Simulation summary

Formula & Symmetry & System & Method & Remark & Result \\
\hline
amorphous Al2SiO5 & - & one N2 molecule, at one cell's bottleneck, in a ring of 4 Al, 2 Si and 6 O atoms, centred 1.95 Å from the nearest atom of the undisturbed glass, closest contact N to O 2.46 Å & r²SCAN on r²SCAN+rVV10 geometries & not checked against measurements; a learned potential made the glass; bonds of the glass change & permeation barrier (highest point on the lowest-barrier path through the glass, relative to the free gas) 2.51 eV; overall diffusion barrier along the optimal minimum-energy path (MEP) through the glass, referenced to the lowest-energy site 2.11 eV \\
cubic aluminum (Al) & Fm$\bar{3}$m, no. 225 & interstitial N paired with interstitial O, 108-site supercell, N–O distance 3.24 Å, no shared host neighbors, N coordinated by 4 Al and O by 4 Al & DFT (r2SCAN) & not checked against measurements; the interaction reaches far, so further shells and periodic images may matter & binding energy (positive for attraction) 0.100 eV \\
CF/CoSi$_{2}$(111), clean surface, Si-Co-Si trilayer termination & - & coverage 0.91 per nm², reacted: split into C (on Si) and F (on Si), 1 C-F bond opened & rev-vdW-DF2 & not checked against measurements; other products may be lower & reactive chemisorption energy, gas-phase reference (negative = exothermic) -5.69 eV \\
substitutional Ru on one Si site 2.7 Å below the Si-terminated IrSi(011) surface & - & lattice parameters b < a < c & rev-vdW-DF2 & a whole plane shifted sideways, so it may depend on the slab's size & height of the ruthenium atom over the uppermost atoms of the pristine surface -2.52 Å; shift of Ru from its lattice site 0.17 Å; Ru–Ir nearest-neighbour distance 2.44 Å; Ru–Si nearest-neighbour distance 2.74 Å; Bader net atomic charge Q(Ru) 0.30 e; max. host atom displacement 0.44 Å \\
B + Cs system (two neutral atoms in free space) & - & lowest-energy state found, with respect to the isolated atoms & scalar-relativistic Hartree-Fock & not checked against measurements; the basis may hold a barely bound electron too tightly & interaction energy at a separation of 0.15 Å 9044.5 eV; interaction energy at a separation of 0.45 Å 827.6 eV \\
non-crystalline In–Ga–Zn oxide with [In]:[Ga]:[Zn] = 2:1:2 & - & O atom (bonded to 3 In and 1 Zn; 3.43 Å from the defect) at interstitial H (charge -1; as H on metal; nearest metals In at 1.9 Å, In at 2.0 Å, Zn at 3.1 Å, Zn at 3.3 Å and Zn at 3.5 Å) & LAK on r²SCAN geometries & such values missed their lab check; a learned potential made the glass; usually not the lowest form at this charge; includes a lasting rearrangement of the glass & ¹⁷O quadrupole coupling constant (C_Q) -2.45 MHz \\
gas-phase dissociative electron attachment e⁻ + SiMe2(NH2)2 → SiMe2(NH2)⁻ + NH2 & - & - & ωB97M-V//ωB97X-D3(BJ) & not checked against measurements & 0 K thermochemical limit for the reaction 3.92 eV \\
a-InGaZnO$_{4}$ (low density, 5.24 g/cc) & - & O atom (neighbours Zn at 1.85 Å (which has 3 O), Ga at 1.90 Å (5 O), Ga at 1.95 Å (4 O); 3.53 Å from the defect) at an O vacancy (charge 0; the missing O was bonded to 1 In, 1 Ga and 1 Zn; nearest metals Ga at 1.5 Å, In at 1.9 Å, Zn at 3.0 Å, Zn at 3.4 Å and Zn at 3.7 Å), broadened by 1 eV, energy scale aligned to the experimental peak of ZnO & r²SCAN with a full core hole & such values missed their lab check; a learned potential made the glass & O K-edge absorption onset at a cross section of 0.25 Mb 532.17 eV; O K-edge XAS centroid (528–548 eV) 538.75 eV; O K-edge XANES peak energy (peak 1 of 3) 534.3 eV; energy position of oxygen K-edge XANES peak 2 of 3 538.2 eV; O K-edge XANES peak position (peak 3 of 3) 544.4 eV \\